Simulation summary

* monolayer CuInP2Se6 in the CuInP2S6 structure, -2% in-plane biaxial strain, relaxation started from the polar phase, upward polarization: r2SCAN+rVV10 (remark: this method missed its lab check) Δz of the mobile cation above the central plane 1.257 Å
* monolayer AgScP2S6 in the CuInP2S6 structure, P up, relaxed from a polar starting geometry: DFT (LDA) (remark: the same calculation in r2SCAN+rVV10 missed its lab check; it has no polar well) Δz of the mobile cation above the central plane 0.001 Å